{"compound": "N5Zr8", "space_group": "P-4m2, no. 115", "method": "r2SCAN, for the best-conducting or the mean polarisation", "remark": "above a zero of ε1 at 3.96 eV that is too damped to count", "lowest plasmon energy ħω_p (highest-conductivity or averaged polarization) [eV]": 15.14}
{"compound": "Al9BaFe2 (10-10) surface", "space_group": "P6/mmm, no. 191", "method": "r²SCAN", "E_vac − EF [eV]": 3.50}
{"compound": "Ge3Mg2O8", "space_group": "P63mc, no. 186", "system": "temperature: 300", "method": "r²SCAN", "c-axis phonon thermal conductivity κph at T = 300 K (Boltzmann transport equation, r²SCAN meta-GGA) [W/m·K]": 9.37}
{"compound": "Fe2GdSi2", "space_group": "I4/mmm, no. 139", "method": "r²SCAN", "formation enthalpy [eV atom⁻¹]": -0.55}
{"compound": "perovskite DyGaO3", "method": "HSE", "remark": "4f levels left out", "computed minimum direct band gap [eV]": 5.74, "computed Eg (with SOC) [eV]": 5.72}
{"compound": "HfO6Si2", "space_group": "P42/mnm, no. 136", "method": "r²SCAN", "ρ_calc [g/cc]": 6.56, "energy relative to competing phases [meV per atom]": 304, "E_coh [eV atom⁻¹]": 6.64}
{"compound": "PbBiO2I", "space_group": "I4mm", "method": "r²SCAN", "computed VBM–CBM gap [eV]": 2.20, "lab value": "PbBiO2I (I4/mmm): band gap 1.9 eV"}
{"compound": "D022 Al3Ta", "method": "G0W0 from r2SCAN", "G0W0 electron lifetime at 2 eV [fs]": 11.1, "G₀W₀ IMFP for 2 eV electrons [nm]": 5.0, "G₀W₀ IMFP for 5 eV electrons [nm]": 1.4, "quasihole lifetime at 2 eV from one-shot GW [fs]": 12.5, "hole IMFP at 2 eV (G0W0) [nm]": 6.4}
{"compound": "AsBi3S3", "space_group": "R3m, no. 160", "method": "r²SCAN", "formation enthalpy [eV atom⁻¹]": -0.28}
{"compound": "N4TiZr3", "space_group": "Pm-3m, no. 221", "method": "r²SCAN", "shear modulus [GPa]": 166, "Young's modulus [GPa]": 410}
{"compound": "InMg2N4P", "space_group": "Pmn21, no. 31", "method": "perturbation theory (r2SCAN)", "electronic contribution to the dielectric constant as entered in AMSET": 4.7}
{"compound": "Al2Cu3Pt3", "space_group": "Pmmm, no. 47", "method": "GGA-PBEsol", "net magnetization [μ_B/atom]": 0.00}
{"compound": "double perovskite Ba2MoNiO6", "space_group": "Fm-3m, no. 225", "method": "r2SCAN+rVV10", "B0 [GPa]": 150}
{"compound": "AcAlPt", "space_group": "P213, no. 198", "method": "r²SCAN", "shear modulus [GPa]": 26, "Young's modulus [GPa]": 70}
{"compound": "Cl2Ga", "space_group": "Pnna, no. 52", "method": "r²SCAN", "effective mass of electrons [m0]": 1.78}
{"compound": "FNbO4Zr", "space_group": "P2221, no. 17", "method": "HSE", "computed minimum direct band gap [eV]": 4.74, "computed Eg (with SOC) [eV]": 4.69}
{"compound": "HfPt4Zn3", "space_group": "Pmma, no. 51", "method": "r²SCAN", "shear modulus [GPa]": 67, "Young's modulus [GPa]": 180}
{"compound": "pyrite-type GeN2", "method": "HSE", "computed minimum direct band gap [eV]": 4.38}
{"compound": "Sc2SeSi", "space_group": "I41/amd, no. 141", "system": "temperature: 600", "method": "r²SCAN", "remark": "without scattering by electrons; metallic, and in good metals electrons carry most of the heat; the lattice part leaves out scattering by electrons, so may be too high", "largest eigenvalue of κ_lat (r2SCAN, phonon BTE, T = 600 K) [W/m·K]": 10.98, "isotopically pure average lattice thermal conductivity at 600 K (r2SCAN, BTE) [W/m·K]": 10.08, "lattice thermal conductivity κa at 600 K from r2SCAN BTE calculations [W/m·K]": 10.98, "b-axis lattice thermal conductivity at 600 K from the Boltzmann transport equation with r2SCAN [W/m·K]": 10.98, "c-axis phonon thermal conductivity κph at T = 600 K (Boltzmann transport equation, r²SCAN meta-GGA) [W/m·K]": 7.64}
{"compound": "BaKO10W3", "space_group": "C2/m, no. 12", "system": "spin-paired calculation", "method": "r2SCAN+rVV10", "ρ_calc [g/cc]": 7.43, "E_coh [eV atom⁻¹]": 6.31, "electronic DOS g(EF) [per eV per atom]": 0.064}
{"compound": "FNO", "space_group": "P212121, no. 19", "method": "HSE", "computed VBM–CBM gap [eV]": 4.89}
{"compound": "AuBe3Ir2", "space_group": "P4/mmm, no. 123", "method": "r²SCAN", "shear modulus [GPa]": 99, "Young's modulus [GPa]": 256}
{"compound": "Ag2CdSnTe4", "space_group": "I-4", "system": "(101) surface", "method": "r2SCAN+rVV10", "surface energy γ [J m-2]": 0.38}
{"compound": "S", "space_group": "P3221, no. 154", "method": "r2SCAN+rVV10", "net magnetization [μ_B/atom]": 0.00}
{"compound": "Y3ZnS2", "space_group": "Immm", "method": "linear response in r2SCAN", "electron-phonon interaction constant λ": 0.28}
{"compound": "RuSSe", "space_group": "P213, no. 198", "method": "DD-r2SCANH with spin-orbit coupling", "offset of the lowest direct gap above the band gap computed with DD-r²SCANH [eV]": 0.31}
{"compound": "chalcopyrite AgGaSe2", "method": "HSE", "computed minimum direct band gap [eV]": 1.44, "lab value": "band gap 1.8 eV (chalcopyrite, 298 K, direct)"}
{"compound": "Al5Sb3Te3 (010) surface", "space_group": "Pmm2, no. 25", "method": "r2SCAN+rVV10", "surface energy γ [J m-2]": 0.71}
{"compound": "Ag6Mg2Sb", "space_group": "P42/mnm, no. 136", "system": "element: Sb", "method": "r2SCAN, calibrated", "IS (121Sb) [mm/s]": -0.37}
{"compound": "layered Li2O7Ti3", "method": "r²SCAN", "formation enthalpy [eV atom⁻¹]": -3.08}
{"compound": "Li4Co3Ti3Sb2O16", "space_group": "Cm", "method": "r2SCAN+U+rVV10", "mean atomic volume [Å³ per atom]": 10.5}
{"compound": "CaGeO3 perovskite", "space_group": "Pnma", "method": "r²SCAN", "ρ_calc [g/cc]": 5.14, "energy relative to competing phases [meV per atom]": 60, "E_coh [eV atom⁻¹]": 5.34, "lab value": "density 5.17 g/cm³ (perovskite)"}